Calculated properties

formula	symmetry	system	method	remark	result
Zr2NbPd	P4/mmm	-	PBEsol	-	density of states within about 0.2 eV of the Fermi level 0.790 states/eV per atom; mean Fermi velocity 3.980 10⁵ m/s; shear modulus (Hill average) 44.12 GPa; Young's modulus (Hill average) 119.9 GPa; elastic constant C11 185.1 GPa; elastic constant C12 141.3 GPa
TiVGe<sub>2</sub>Si<sub>2</sub>	No. 5	on the lattice of TiNbGe2Si2	LDA	-	density of states within about 0.2 eV of the Fermi level 0.433 states/eV per atom
PbSiCSn	No. 156	-	HISS	-	density of states within about 0.2 eV of the Fermi level 0.317 states/eV per atom; mean Fermi velocity 8.230 10⁵ m/s; elastic constant C11 111.2 GPa; elastic constant C12 54.01 GPa; elastic constant C13 18.23 GPa; elastic constant C33 6.76 GPa
SrIrAl4Si2	P4/mmm	on the lattice of CaIrAl4Si2	r2SCAN	-	density of states within about 0.2 eV of the Fermi level 0.182 states/eV per atom
TaNb<sub>2</sub>Pt<sub>3</sub>	No. 123	-	vdW-DF-cx	-	density of states within about 0.2 eV of the Fermi level 0.616 states/eV per atom
ordered Hf<sub>0.5</sub>Ti<sub>0.5</sub>Zn<sub>2</sub>	No. 47	-	r2SCAN	-	density of states within about 0.2 eV of the Fermi level 0.728 states/eV per atom; Drude plasma energy (mean over directions) 4.188 eV; resistivity times mean free path, ρλ (mean over directions) 11.23 10⁻¹⁶ Ω m²
gamma-molybdenum monocarbide	No. 187	+3% biaxial strain in the (10-10) plane, other dimensions held	LDA	-	density of states within about 0.2 eV of the Fermi level 0.224 states/eV per atom; mean Fermi velocity 5.272 10⁵ m/s; energy relative to the unstrained cell 52.53 meV/atom; mean in-plane stress, positive in tension 26.12 GPa
MgSc3Ru2	P4/mmm	-	r2SCAN	doubtful	density of states within about 0.2 eV of the Fermi level 0.632 states/eV per atom
Fe<sub>2</sub>Ni<sub>3</sub>Ag	No. 123	-	vdW-DF-cx	-	density of states within about 0.2 eV of the Fermi level 0.782 states/eV per atom; spin polarisation near the Fermi level -53.88 %; largest spin moment on one atom 2.605 μB
MnP-type platinum monogermanide	-	-	HSE12s	-	density of states within about 0.2 eV of the Fermi level 0.191 states/eV per atom
Pt2Pd	I4/mmm	-	PBEsol	-	density of states within about 0.2 eV of the Fermi level 1.880 states/eV per atom; mean Fermi velocity 3.426 10⁵ m/s; Drude plasma energy (mean over directions) 7.695 eV; Drude plasma energy (in the basal plane) 7.721 eV; Drude plasma energy (along c) 7.643 eV; resistivity times mean free path, ρλ (mean over directions) 4.039 10⁻¹⁶ Ω m²
Hf3VC2N2	P4mm	-	r2SCAN+SOC	-	density of states within about 0.2 eV of the Fermi level 0.326 states/eV per atom; largest spin moment on one atom 1.840 μB; largest orbital moment on one atom, in size 0.033 μB
WTlOBr<sub>4</sub>	No. 12	+1.6% biaxial strain in the (100) plane, other dimensions held	v2-sregTM	-	density of states within about 0.2 eV of the Fermi level 0.903 states/eV per atom
KAg<sub>2</sub>SbSe<sub>4</sub>	No. 121	-	LDA	-	density of states within about 0.2 eV of the Fermi level 0.034 states/eV per atom
Mg<sub>5</sub>Y<sub>3</sub>	No. 139	-	vdW-DF2	-	density of states within about 0.2 eV of the Fermi level 0.829 states/eV per atom
LaNiO4	P-1	+2% uniaxial strain along [001]	TASK	-	density of states within about 0.2 eV of the Fermi level 0.446 states/eV per atom; spin polarisation near the Fermi level -99.75 %; largest spin moment on one atom 0.606 μB
CaYAgGa	No. 216	-	HSE06	-	density of states within about 0.2 eV of the Fermi level 0.427 states/eV per atom; mean Fermi velocity 6.562 10⁵ m/s
NaLiHgF6	P312	-	TPSS	-	density of states within about 0.2 eV of the Fermi level 1.108 states/eV per atom
Ni<sub>6</sub>In<sub>2</sub>C	No. 225	-	LDA (VWN)	-	density of states within about 0.2 eV of the Fermi level 0.659 states/eV per atom
CaPtCuSi<sub>2</sub>	No. 119	-	HSE06	-	density of states within about 0.2 eV of the Fermi level 0.349 states/eV per atom; shear modulus (Hill average) 53.51 GPa; Young's modulus (Hill average) 138.9 GPa; elastic constant C11 191.1 GPa; elastic constant C12 52.02 GPa; elastic constant C13 86.91 GPa
BaNiSn<sub>3</sub>	No. 107	on the lattice of SrNiSn3	r2SCAN	-	density of states within about 0.2 eV of the Fermi level 0.335 states/eV per atom; Drude plasma energy (mean over directions) 4.210 eV; Drude plasma energy (in the basal plane) 4.490 eV; Drude plasma energy (along c) 3.584 eV; resistivity times mean free path, ρλ (mean over directions) 19.81 10⁻¹⁶ Ω m²; resistivity times mean free path, ρλ (in the basal plane) 17.60 10⁻¹⁶ Ω m²
FeRhCu<sub>4</sub>	No. 38	-	HSE06	-	density of states within about 0.2 eV of the Fermi level 0.326 states/eV per atom; spin polarisation near the Fermi level -10.82 %; largest spin moment on one atom 3.446 μB
Zr<sub>2</sub>N	No. 162	-	r2SCAN+D3(BJ)	-	density of states within about 0.2 eV of the Fermi level 0.796 states/eV per atom
dihafnium sulfide	No. 194	+1.5% biaxial strain in the (0001) plane	rSCAN	-	density of states within about 0.2 eV of the Fermi level 0.364 states/eV per atom; energy relative to the unstrained cell 5.759 meV/atom; mean in-plane stress, positive in tension 3.579 GPa